Computed values

compound, symmetry, system, functional, remark, result, experiment
Fe2Co, #139, (102) slab, r2SCAN meta-GGA, -, electron work function 4.46 eV, -
CsCuO2, Cmcm, temperature: 300, r2SCAN+U, -, r²SCAN+U Boltzmann transport lattice thermal conductivity κ_lat along [001] at room temperature 11.70 W/mK, -
Mn2Al, #139, -, r2SCAN meta-GGA, -, K0 87 GPa, -
SbAsTe2S, #160, -, HSE06 with spin-orbit coupling, -, fraction of the CBM spin texture along a single axis (HSE06) 50 %; conduction-band-edge spin splitting calculated with HSE06 234 meV; HSE06 band gap including spin-orbit coupling 0.35 eV; fraction of the valence-band-edge spin texture along a single axis (HSE06) 50 %; VBM spin splitting (HSE06) 156 meV; HSE06 k-linear spin-splitting coefficient at the VBM 2.41 eV Å, -
La2FeMoO6, P21/c, -, "r2SCAN+U with independent particles and r2SCAN+U's gap, at long wavelengths", -, static birefringence Δn (IPA) 0.040; static refractive index in the independent-particle approximation 2.45, -
Be2GeS4, #121, -, G0W0 with the Bethe-Salpeter equation (from r2SCAN), -, lowest direct excitonic transition energy from G₀W₀ and the Bethe–Salpeter equation 4.09 eV; theoretical Eb of the optical-gap exciton 0.22 eV, -
HfTi3Nb4, P-4m2, -, DFT (PBEsol), -, formation energy per atom 0.07 eV/atom, -
Sn5Te3SeS, R3m, -, HSE06 hybrid DFT, -, theoretical minimum direct band gap 0.13 eV, -
Sn5P12S5, Pm, -, r2SCAN+rVV10, -, density 3.74 g/cc; energy relative to the most stable decomposition products 22 meV per atom; cohesion energy 3.64 eV/atom, -
NaMnSe2, #166, -, r2SCAN meta-GGA, -, net magnetization 1.00 μ_B/atom, -
Cs5As6F, #187, -, r2SCAN+rVV10, -, net magnetization 0.00 μ_B/atom, -
Hf3ReRh2, #123, -, r2SCAN meta-GGA, -, density 14.92 g/cc; energy relative to the most stable decomposition products 15 meV per atom; cohesion energy 7.07 eV/atom; density of states at the Fermi energy 0.45 per eV per atom, -
VCoSi, F-43m, "temperature: 300, bands: hse06, carriers: holes, doping: 19", strained cells' stresses (r2SCAN), -, longitudinal elastic stiffness given to AMSET 367 GPa, -
Ti4GeB4N, #187, (10-16) slab, r2SCAN meta-GGA, -, specific surface energy 2.46 J/m2, -
CsBaTaWO6, #216, -, r2SCAN meta-GGA, -, formation energy per atom -2.61 eV/atom, -
calcite LuBO3, #167, -, r2SCAN meta-GGA, -, density 6.89 g/cc; energy relative to the most stable decomposition products 13 meV per atom; cohesion energy 7.13 eV/atom, LuBO3 (phase not stated): density = 6.9 g/cm³
Tc5Si3, #140, (101) slab, r2SCAN meta-GGA, -, electron work function 4.83 eV, -
TiNbB4, #63, -, "phonons alone in r2SCAN, at 300 K", -, electron MFP at room temperature from r²SCAN 16.1 nm, -
Na2PdC2, #164, -, TASK, -, theoretical Eg^dir − Eg (TASK) 0.06 eV, -
LiNiH3, Pm-3m, -, DFT (PBEsol), -, volume 6.6 Å3/atom, -
ZnTiN2, Pna21, (210) surface, r2SCAN meta-GGA, -, specific surface energy 1.81 J/m2, -
BaGa(BO3)F2, P63/m, temperature: 300, Boltzmann equation in the hybrid HSE06, -, "orientationally averaged κph at room temperature from the BTE with HSE06 force constants 1.61 W/mK; κL along the lowest-κL direction (HSE06, 300 K) 1.50 W/mK; lattice thermal conductivity anisotropy κ_max/κ_min at room temperature (HSE06) 1.1; mode-averaged phonon linewidth normalized by frequency at room temperature with the HSE06 hybrid functional 3.6 %; off-diagonal fraction κOD/κL at room temperature from phonon Boltzmann transport at the HSE06 level 15.00 %", -
Hf2TiWAl3, #183, -, "r2SCAN, quasi-harmonic to first order", -, "αV/3 at room temperature (r2SCAN) 7.7 ppm/K; mean linear CTE (300–1000 K, r2SCAN) 8.4 ppm/K; r2SCAN-calculated mean Grüneisen constant at room temperature 1.51; (∂P/∂T)_V at room temperature (r2SCAN) 3.36 MPa/K", -
chalcopyrite MgSiAs2, -, -, a fit to the RPA's screening (on r2SCAN's bands), -, inverse screening length μ 1.16 Å⁻¹, -
ordered As2Te1.5S1.5, #1, -, r2SCAN+rVV10, -, modulus of rigidity (G) 12 GPa; elastic modulus 29 GPa, -
ZnRu2O4, #227, -, r2SCAN meta-GGA, -, formation energy per atom -1.12 eV/atom, -
AgGeSbO5, #33, (101) slab, r2SCAN meta-GGA, may be polar, specific surface energy 1.05 J/m2, -
ordered Hg0.5Cd0.25Zn0.25S, #121, "temperature: 600, bands: hse06, carriers: holes, doping: 19", "AMSET without the carriers' screening of phonons (r2SCAN's bands fitted to HSE06's, with spin-orbit coupling)", -, μp at 600 K from AMSET 7 cm²/Vs; second-best-axis μp at 600 K computed with AMSET 7 cm²/Vs; polar optical phonon (POP) fraction of intrinsic hole scattering at 600 K 94 %; polar optical phonon scattering rate of holes in the pure crystal at 600 K 294.3 per ps; hole drift mobility μ computed using AMSET at a carrier density of 10¹⁹ cm⁻³ and 600 K 7 cm²/Vs; electrical conductivity σ computed with AMSET for 10¹⁹ cm⁻³ hole doping at 600 K 11 S/cm, -
Hg4Sb2ONF12, F-43m, -, r2SCAN+rVV10, -, "signed spin polarisation of the current (majority +, minority −) 0.00 %; rms Fermi velocity 6.01 10⁵ m/s; minimum directional plasma frequency 2.34 eV; ρλ 56.5 10⁻¹⁶ Ω m²; resistivity–mean free path product along the most favorable axis 56.5 10⁻¹⁶ Ω m²; (ρλ)_max (worst axis) 56.5 10⁻¹⁶ Ω m²", -
MgAlSbTe, R3m, "temperature: 300, mass of: Mg, mass: 112.4", "Boltzmann equation in PET-MAD, on a structure that the potential relaxed and DFT didn't, with Mg's mass set to 112.4", -, "relative coherence contribution to the lattice thermal conductivity at room temperature (BTE, machine-learned potential, mass of one element modified) 0.34 %; relative contribution of four-phonon processes to the scattering of heat-carrying modes at room temperature, from the Boltzmann transport equation with a machine-learned potential and one element's atomic mass modified 17.8 %; phonon mean free path at 50% cumulative lattice thermal conductivity at room temperature (BTE, machine-learning potential, one element's mass changed) 91.6 nm; a-axis lattice thermal conductivity at room temperature (BTE, machine-learned potential, atomic mass of one element modified) 13.46 W/mK; κL along b at room temperature (BTE, MLIP, one element's mass modified) 13.46 W/mK; phonon thermal conductivity in the c direction at room temperature from the Boltzmann transport equation using a machine-learned interatomic potential, with one element's mass altered 9.22 W/mK", -
Sc2O3, #38, -, r2SCAN meta-GGA, -, total (electronic + ionic) dielectric constant 12.5, "Sc2O3 (phase not stated): static permittivity = 14 (single crystal, 298 K, 50 Hz to 50 kHz)"
MgCo2O4, P4122, (001) surface, r2SCAN meta-GGA, may be polar, specific surface energy 1.53 J/m2, -